Calculated properties

We ran transition-state theory on r2SCAN+rVV10 with PBEsol's prefactor on a single Si adatom on Rh(110) (remark: this method missed its lab check on barriers; the slab's magnetism may be an artefact) and found that its rate per path of hopping in the second easiest direction (25 °C) is 6.5e-12 s⁻¹, its rate per path of hopping in the second easiest direction (100 °C) is 3.9e-07 s⁻¹, its rate per path of hopping in the second easiest direction (250 °C) is 0.11 s⁻¹ and its rate per path of hopping in the second easiest direction (400 °C) is 110 s⁻¹. When a single Ge atom adsorbed on W(100) is calculated with transition-state theory on RPBE with r2SCAN+rVV10's prefactor (remark: the same calculation in r2SCAN+rVV10 missed its lab check on barriers), the rate per path of hopping in the second easiest direction (25 °C) is 2.9e-15 s⁻¹, the rate per path of hopping in the second easiest direction (100 °C) is 8.7e-10 s⁻¹, the rate per path of hopping in the second easiest direction (250 °C) is 0.0015 s⁻¹ and the rate per path of hopping in the second easiest direction (400 °C) is 4.3 s⁻¹. When a single S atom adsorbed on Ru(101̄0) is calculated with transition-state theory on r2SCAN+rVV10 with PBEsol's prefactor (remark: this method missed its lab check on barriers; the program warned about an electronic state; the slab's magnetism may be an artefact), the rate per path of hopping in the second easiest direction (25 °C) is 0.32 s⁻¹, the rate per path of hopping in the second easiest direction (100 °C) is 140 s⁻¹, the rate per path of hopping in the second easiest direction (250 °C) is 140000 s⁻¹ and the rate per path of hopping in the second easiest direction (400 °C) is 6.6e+06 s⁻¹. When a single F atom adsorbed on Al(110) is calculated with transition-state theory on RPBE with r2SCAN+rVV10's prefactor (remark: the same calculation in r2SCAN+rVV10 missed its lab check on barriers), the rate per path of hopping in the second easiest direction (25 °C) is 1300 s⁻¹, the rate per path of hopping in the second easiest direction (100 °C) is 89000 s⁻¹, the rate per path of hopping in the second easiest direction (250 °C) is 1.2e+07 s⁻¹ and the rate per path of hopping in the second easiest direction (400 °C) is 1.7e+08 s⁻¹.